When a W interstitial (W(i)) in normal spinel magnesium aluminate is calculated with DFT (r2SCAN), the Q_Bader(W), q = -2 is -1.36 e.